Simulation summary

the study of doping limits (r2SCAN, against HSE06's band edges) gives K7LiSi8 (No. 205) a n-type doping limit below the conduction-band bottom of -0.01 eV.

the study of doping limits (r2SCAN, against HSE06's band edges) gives Na3La8CuNb4O24 (P-1) a n-type doping limit below the conduction-band bottom of 2.58 eV.